Mg2Zr6Co5Ru3 (space group Pm) by MACE-MPA-0 (machine-learned potential) -> energy of mixing ΔE_mix (reference states: MgZr₃Ru₄ and MgZr₃Co₄, both in space group R3̄m) 2.393 meV atom⁻¹
Ru (ruthenium metal) (space group R3̄m), (0001) surface plane, 17.1 Å film by optB86b-vdW -> D(E) averaged from about 0.2 eV below to about 0.2 eV above E_F 1.039 states/eV per atom
InGa₂AlO₆ (space group C2/c), (001) surface plane, 10.4 Å film by HSE06 -> electron affinity χ 4.46 eV
SnPt₂O₆ (space group C2/m) by GW (G₀W₀@PBEsol) -> calculated lowest direct band-gap energy E_dir 3.216 eV
CaTlTeI (space group R3m) by SCAN+rVV10 -> formation energy from the elements -1.33 eV atom⁻¹
Pd₂NiTe₄ (space group C2/m), In substituting for Pd, 1 in 8 by PBEsol -> energy of substitution 0.83 eV
anti-ThCr2Si2-type La₂BiO₂, Hf substituting for Bi, 20% Hf by PBEsol -> D(E) averaged from about 0.4 eV below to about 0.4 eV above E_F 0.271 states/eV per atom
Mn₄IrCoSi₂ (space group P4̄m2), Fe substituting for Ir, 1 in 4 by r2SCAN (remark: doubtful) -> D(E) averaged from about 0.4 eV below to about 0.4 eV above E_F 0.492 states/eV per atom, electron spin polarization in an energy window around E_F 81.55 %, total spin moment m_s of the cell 23 Bohr magnetons, maximum spin magnetic moment on a single atom 3.244 Bohr magnetons
YSnSe₂O (space group Cmme) by optB88-vdW -> D(E) averaged from about 0.4 eV below to about 0.4 eV above E_F 0.224 states/eV per atom
In₅PAs₃Sb (space group C2), Ge substituting for As (site 2 of 3), 1 in 9 by r2SCAN -> energy of substitution 1.46 eV
kaliochalcite (KH₃Cu₂S₂O₁₀), neutral O vacancy (site 4 of 4), 36-atom cell by r2SCAN -> total spin moment m_s of the cell 4 Bohr magnetons, maximum spin magnetic moment on a single atom 0.733 Bohr magnetons
AuGaTe2 (space group I-42d) by r2SCAN -> lattice parameter a 6.259 Å, cell length c 12.28 Å
Ca3ZnAl3Ge2 (space group P31m), As substituting for Ge, 1 in 6 by r2SCAN+SOC (remark: doubtful: it includes the strain energy of another functional's geometry) -> energy of substitution -0.78 eV
ScZrBi (space group I4/mmm), neutral Bi interstitial, 30-atom cell, from the pure elements by LDA (remark: doubtful: it includes the strain energy of another functional's geometry) -> formation enthalpy 1.47 eV
TaW (space group Fd3̄m), (110) surface plane, 9.1 Å film by r2SCAN+SOC -> E_vac − E_F 4.83 eV
LaYSc₂O₆ (space group Pmn2₁), neutral Sc-on-Y antisite, 40-atom cell, from the pure elements by r2SCAN -> formation enthalpy 0.85 eV